According to r²SCAN+D3(BJ), a nanosheet of WSeTe (space group No. 160) (4 layers) (remark: doubtful: the smearing may have much effect on the result) has an E_vac − E_VBM of 3.30 eV.

At the rSCAN level, the alpha-GeTe(11-20) surface (10.4 Å film) shows an E_vac − E_VBM of 4.88 eV.